DFT results

[r2SCAN meta-GGA] orthorhombic AgCu₃Zr₂Si₄ (space group C222, No. 21): volume per atom = 14.9 Å3/atom
[DFT (PBEsol)] hexagonal In₂Ag₃La (10-10) surface (space group P6₃/mmc, No. 194), 8.3 Å film: surface energy σ = 0.94 J/m²
[PET-MAD-S 1.6 (machine-learned potential)] Cs4BeP2 (space group R-3m) (remark: without LO-TO splitting): highest-frequency Γ mode without LO–TO splitting = 842 cm^-1
[r2SCAN meta-GGA] orthorhombic CdPb₃SeTe₃ (space group Pmmm, No. 47), point defect V_Pb× (site 2 of 2), 32-atom cell, from the pure elements (remark: doubtful): formation energy = 2.19 eV